DFT results

We ran SevenNet-l3i5 (machine-learned potential) on ErNbO2 (erbium niobium oxide) in R-3m and found that its energy of formation is -2.10 eV/atom.
When Pb3Fe2WO9 in P-3m1 is calculated with r²SCAN, the largest spin moment on one atom is 4.050 μB.
When TaO2 (tetragonal, P42/mnm) at ambient pressure is measured, a = 4.709, c = 3.065 Å and the density is 10 g/cm³ (298 K). We ran PBEsol on rutile-type TaO$_2$ (at 6 GPa) and found that its lattice constant a is 4.917 Å, its lattice constant c is 2.835 Å, its density is 10.32 g/cm³, its mean distance to the nearest neighbour is 1.993 Å and its mean distance from the Ta site to its 6 nearest neighbours is 2.032 Å.
We ran PBE+D3(BJ)+SOC on AgAu$_7$ in #47 (+0.75% uniaxial strain along [001]) and found that its calculated band gap is 0.00 eV.
When SnTi$_2$Ba$_3$O$_9$ in #65 (-1% biaxial strain in the (001) plane) is calculated with r²SCAN, the mean electron mass is 1.97 m_e.
We ran PBEsol on AlCd$_3$Pt$_3$As in #25 and found that its lattice constant a is 3.638 Å, its lattice constant b is 8.619 Å, its lattice constant c is 4.329 Å, its density is 12.53 g/cm³ and its mean distance to the nearest neighbour is 2.701 Å.
As measured, unstrained TiBaO3 (Pm-3m) has a band gap of 3.41 eV (thermal gap from high-temperature equilibrium conductivity (above 600 C), conductivity minimum vs PO2). When cubic perovskite TiBaO$_3$ (+1.8% shear strain between [110] and [001]) is calculated with mBJ, the calculated smallest direct gap is 2.790 eV.
We ran revPBE+D3(BJ) on Cu$_2$NBr in #5 (remark: doubtful) and found that its density of states within about 0.2 eV of the Fermi level is 0.221 states/eV per atom.
When NbTaCs$_2$O$_6$ in #25 is calculated with SevenNet-l3i5 (machine-learned potential), the shear modulus (Hill average) is 30.72 GPa and the Young's modulus (Hill average) is 79.75 GPa.
When an atomically thin sheet of PdTe$_2$ is calculated with optB88-vdW, the electron affinity is 4.06 eV.
Experimentally, Cr2MgO4 (Fd-3m) has an ordered moment of 2.63 μB (for Cr, 4.2 K). When Cr$_2$MgO$_4$ in #227 is calculated with AM05 (remark: not the ground state), the largest spin moment on one atom is 2.909 μB.
We ran HSE06 on AlYO$_3$ in #148 (at 4.5 GPa) and found that its calculated band gap is 6.53 eV.